Task: estimate the HSE06 result for a complex of the F interstitial and Sn replacing Si (F(i)–Sn(Si)) in α-quartz SiO2 (#154) (charge 0, spin 1/2, about C1 symmetry, nucleus: Si with 4 O at 1.60 to 1.62 Å, 3.98 Å from the atom with the most spin) (remark: HSE06, which gave the structure, may spread the hole too far; the isotropic part lacks core polarization).
Answer: isotropic HFCC of ²⁹Si 0.82 MHz and silicon-29 dipolar hyperfine coupling constant (A∥ − A_iso)/2 -0.19 MHz

Task: estimate the DD-PBE0 on HSE06 geometries result for a Se-vacancy complex (V(Si)–Se(Si)) in Si (charge +1, spin 1/2, about Cs symmetry, nucleus: Si with 3 Si at 2.34 Å, with the most spin) (remark: the isotropic part lacks core polarization).
Answer: isotropic HFCC of ²⁹Si -261 MHz and silicon-29 dipolar hyperfine coupling constant (A∥ − A_iso)/2 -51.8 MHz

Q: What does DD-PBE0 on HSE06 geometries give for a complex of the F interstitial and B replacing C (F(i)–B(C)) in 4H-SiC (4H polytype, charge +1, spin 1/2, on the quasi-cubic site of C, about Cs symmetry, nucleus: Si with 3 C at 1.84 to 1.87 Å and 1 B at 2.08 Å, 2.08 Å from the atom with the most spin) (remark: the isotropic part lacks core polarization)?
A: The isotropic HFCC of ²⁹Si is -30.0 MHz and the silicon-29 dipolar hyperfine coupling constant (A∥ − A_iso)/2 is -27.8 MHz.

Q: What does r²SCAN on HSE06 geometries give for Zr replacing Si (Zr(Si)) in beta-Si3N4 (#176) (charge -1, spin 1/2, about Cs symmetry, nucleus: Si with 4 N at 1.65 to 1.75 Å, 3.06 Å from the atom with the most spin, mean of 2 alike) (remark: the isotropic part lacks core polarization)?
A: The isotropic HFCC of ²⁹Si is -55.5 MHz and the silicon-29 dipolar hyperfine coupling constant (A∥ − A_iso)/2 is -2.71 MHz.

Q: What does r²SCAN on HSE06 geometries give for a complex of the H interstitial and Al replacing Si (H(i)–Al(Si)) in sinoite (Si2N2O) (charge +1, spin 1/2, about C1 symmetry, nucleus: Si with 1 O at 1.61 Å and 3 N at 1.70 to 1.77 Å, 1.77 Å from the atom with the most spin) (remark: the isotropic part lacks core polarization)?
A: The isotropic HFCC of ²⁹Si is 22.2 MHz and the silicon-29 dipolar hyperfine coupling constant (A∥ − A_iso)/2 is 0.35 MHz.